Calculated properties

Cd3Zn3S2Te4 (space group P3m1)
functional: r2SCANh
computed minimum vertical band gap: 0.945 eV

iron digermanide (space group P4/mmm), spin polarisation off
functional: DFT-HSE06
DOS near E_F (about ±0.4 eV): 0.267 states/eV per atom

NiPt4Fe4Mn (space group P4mm)
functional: PET-OMat-S (machine-learned potential)
elastic tensor component C44: 102.8 GPa
ν (Hill average): 0.307
polycrystalline longitudinal elastic wave velocity v_l: 4.649 km/s
speed of sound (shear waves, polycrystal): 2.451 km/s
Debye temperature from elastic wave velocities: 341.4 K

Sn3Ge7Si2 (space group Cm), (010) biaxial strain, ε = -1%
functional: DFT-PBEsol
volume per atom: 25 Å³/atom